Calculated properties

cubic MgRh2Zn (Fm-3m, #225), lattice parameters set to MgRh2Si values
functional: rMS-RPBEl
near-Fermi-level density of states (DOS, window half-width ≈ 0.2 eV): 0.600 states/eV per atom
average band velocity magnitude at E_F: 5.946 10⁵ m/s